Calculated properties

Crystal, Space group, Case, Theory, Remark, Result
reaction Rh(CH2CHCHCH2)(Cp)* → Rh(cyclo[CCHCHCHCH])(CH2CHCHCH2)* + H* on Rh(111) precovered with 1.9 (Cp) per nm², -, 1.57 nm² cell, harmonic transition-state theory on rev-vdW-DF2, "this method missed its lab check on clean surfaces' barriers; an adsorbate's ring lies on the surface, and has nearly left its metal; an adsorbed state may be short-lived; may be too fast, as any rise to the separated fragments isn't counted", base-10 logarithm of the forward reaction rate constant in s⁻¹ at 200 °C 8.4; base-10 logarithm of the forward reaction rate constant in s⁻¹ at 300 °C 9.1; base-10 logarithm of the forward reaction rate constant in s⁻¹ at 400 °C 9.7
elementary step SiH3N(CH3)2* → N(CH3)2* + SiH3* on CoSi(100) (Co/Si termination) precovered with 8.5 Cl per nm², -, 1.17 nm² cell, harmonic transition-state theory on rev-vdW-DF2, "this method missed its lab check on clean surfaces' barriers; the surface itself rearranges; the layer rearranges into a higher form than its reference, and a lower one may exist; a lower path, on which other bonds change too, may exist; only an estimate, as no saddle converged; may be too fast, as any rise to the separated fragments isn't counted", "base-10 logarithm of the forward reaction rate constant in s⁻¹ at 200 °C -28.4; base-10 logarithm of the forward reaction rate constant in s⁻¹ at 300 °C -21.8; base-10 logarithm of the forward reaction rate constant in s⁻¹ at 400 °C -17.2; log10 of the reactive sticking probability at 300 °C, assuming no blocking by the layer -34.8"
amorphous Ga-Zn-O with Ga:Zn = 1:2, -, "O atom (bonded to 1 Ga and 3 Zn; 3.92 Å from the defect) at an O vacancy holding two H (charge 0; as two H on metals; the missing O was bonded to 2 Ga and 1 Zn; nearest metals Zn at 1.7 Å, Ga at 2.3 Å, Ga at 2.3 Å, Zn at 3.4 Å and Ga at 3.4 Å)", r2SCAN, not checked against measurements; a learned potential made the glass; with the core hole its sign may differ, "ΔEB(O 1s, initial state) with respect to the pristine-film O average -0.67 eV; O 1s binding energy shift in the initial-state approximation, relative to the same atom without the defect 0.02 eV"
gallium mononitride, -, "Fe_Ga–B_Ga pair, charge +1, spin 3, about C1 symmetry, nucleus: Ga with 4 N at 1.93 to 1.94 Å, 4.49 Å from the atom with the most spin", PBEsol on HSE06 geometries, a state with opposed spins is lower; not HSE06's ground state, ⁶⁹Ga quadrupolar coupling constant CQ 10.9 MHz; integrated spin magnetization in the atom's Voronoi volume -0.001 electrons
reaction Ir(MeCp)(cod)* → Ir(cyclo[C(CH2)CHCHCHCH])(cod)* + H* on Ir(111) precovered with 5.6 NH per nm², -, "1.61 nm² cell, cod: 1,5-cyclooctadiene", harmonic transition-state theory on rev-vdW-DF2, "this method missed its lab check on clean surfaces' barriers; the layer has a lower arrangement that the search missed; the barrier may be too high, as the path starts above the reactants' lowest state; the search may have missed a lower arrangement of the layer; any barrier to entering the layer is left out; may be too fast, as any rise to the separated fragments isn't counted", "log10 of the reactive sticking probability at 300 °C, assuming no blocking by the layer -6.3"
rutile TiO2, P42/mnm, "Mo on Ti's site, net spin 0 μB at charge +2 and 1 μB at charge +1", r2SCAN, depends on the cell's size; the host also self-traps holes; such values missed their lab check, 0 K emission peak width (FWHM) for capture of a VBM hole by the +1 charge state 0.47 eV
the gas-phase ligand exchange SiBr4 + AlI3 → SiBr3I + AlBrI2, -, -, transition-state theory with Eckart tunneling on PBE0-D3(BJ)//ωB97X-D3(BJ), not checked against measurements, log₁₀[k∞(100 °C)/(cm³ molec⁻¹ s⁻¹)] -23.4; log₁₀[k∞(200 °C)/(cm³ molec⁻¹ s⁻¹)] -21.8; log₁₀[k∞(300 °C)/(cm³ molec⁻¹ s⁻¹)] -20.7; log₁₀[k∞(400 °C)/(cm³ molec⁻¹ s⁻¹)] -19.9
AlSb (space group F-43m) doped with 2.7×10²⁰ cm⁻³ C occupying 1.56% of the Sb sublattice, -, "periodic array of neutral dopants, at the undoped r2SCAN+rVV10 lattice, no spin-orbit coupling", r2SCAN, not checked against measurements, "band velocity at the Fermi surface normalized to the undoped band's (corrected for the dopant array's band folding) 0.98; spectral weight retained by the unfolded band at EF 95 %; C-projected weight of the band at EF 0.4 %; band weight on replaced host atom (undoped, at FS) 1.4 %"
amorphous In-Ga-Zn-O (In:Ga:Zn = 10:1:1), -, "O atom (of a hydroxyl; neighbours In at 2.30 Å (which has 6 O), In at 2.31 Å (6 O); H at 0.975 Å; 0.98 Å from the defect) at interstitial H (charge -1; as a hydroxyl; nearest metals In at 2.7 Å, In at 2.8 Å, Zn at 2.9 Å, In at 3.2 Å and In at 3.3 Å)", r2SCAN, "such values missed their lab check; a learned potential made the glass; it may ionize in a larger cell; metals trap two of the electrons, and in HSE06 such forms are almost never as stable as charge +1; the sign means little, as η is near 1", ¹⁷O QCC (C_Q) -6.40 MHz; electric-field-gradient (EFG) asymmetry η 0.93
H-terminated 4H-SiC(000-1) (one H per surface C atom), -, "etch step (*Si)3CH + CH3(g) → (*Si)3C• + CH4(g) (CH3• taking H), 0.98 nm² cell", HSE06-D3(BJ)//r²SCAN+rVV10 with a CCSD(T) cluster correction, this method missed its lab check on barriers; on the hexagonally stacked one of this polytype's two terraces; semilocal DFT tends to lower or remove radicals' barriers, "activation energy from the adsorbed state 0.47 eV; transition-state energy minus the sum of the isolated reactant energies 0.35 eV; activation energy of the reverse reaction starting from the adsorbed products 0.72 eV; max(E_later − E_earlier) over all pairs of states on the reaction pathway, desorption included 0.47 eV"
single Zn adatom at a close-packed step of fcc Co(100), -, -, transition-state theory on r²SCAN+rVV10 with RPBE's prefactor, "this method missed its lab check on barriers; the prefactor is assumed, and may be tenfold off", frequency per pathway of exchange descent at the step edge at 25 °C 0.38 s⁻¹; frequency per pathway of exchange descent at the step edge at 100 °C 150 s⁻¹; frequency per pathway of exchange descent at the step edge at 250 °C 140000 s⁻¹; frequency per pathway of exchange descent at the step edge at 400 °C 6.1e+06 s⁻¹
adsorbate-free Cu(111), -, "N atom (in H3N2; bonded to 2 H and N, and to Cu of the surface) of the adsorbed product of the step N2H4 → NHNH2* + H* (N2H4 dissociates at a bond to H), coverage 1.14 per nm²", r²SCAN ΔSCF on r²SCAN+rVV10 geometries, not checked against measurements; the product may have lower forms, N 1s binding energy shift with respect to N bound to 2 H and another N in gaseous N2H4 (adsorbate-free surface's work function added) -0.88 eV; initial-state contribution to the N 1s core-level shift relative to N bonded to 2 H and N in gas-phase N2H4 (work function of the adsorbate-free surface added) 2.58 eV; final-state part of ΔBE(N 1s) vs. N bonded to 2 H and N in N2H4(g) (work function Φ of the adsorbate-free surface added) -3.46 eV
α-quartz silicon(IV) oxide, P3221, "V_Si–P_Si pair, net spin 0 μB at charge -1 and 1 μB at charge -2", DD-r²SCAN, a lower electronic state was found; one charge is never the lowest (negative U); one vibration describes it poorly; such values missed their lab check, "S (q = -1, from the q = -2 geometry) 130; effective harmonic phonon energy of the q = -1 potential energy curve in the -1/-2 configuration coordinate diagram 38 meV; S (q = -2, from the q = -1 geometry) 220; effective harmonic phonon energy of the q = -2 potential energy curve in the -1/-2 configuration coordinate diagram 20 meV"
hydroxylated monoclinic HfO2(001) surface (7.6 bridging OH/nm²), -, "surface Hf atom (bonded to 6 O, and to F of the adsorbate; 1.0 Å below the adsorbate-free surface's top heavy atom) beside reacted ClF3 (split into ClF2 (on Hf and O) and F (on Hf)), coverage 0.95 per nm²", r²SCAN ΔSCF on r²SCAN+rVV10 geometries, "its lab check passed, but had no case like this; its calibration, in a metal, may not carry over; other products may be lower; less sure for a transition metal in a compound", "EB(Hf 4f7/2) (adsorbate-free surface E_vac = 0, calibrated to one experimental line) 21.25 eV"
Co/ML-WS2 (single adatom) at 3% biaxial tension, -, -, rev-vdW-DF2, the same calculation in r2SCAN+rVV10 missed its lab check on barriers, "ΔE_hop, easy direction 0.791 eV"
isolated graphene monolayer, -, "one impact of a neutral 25 eV Kr atom, incident along the normal, aimed at a point 0.1 Å from the highest C atom, on a line that passes 0.10 Å from C at the top and 1.36 Å from C at the top, slab at 0 K", r²SCAN molecular dynamics, "not checked against measurements; one trajectory, not a mean", number of substrate bonds left broken 0.00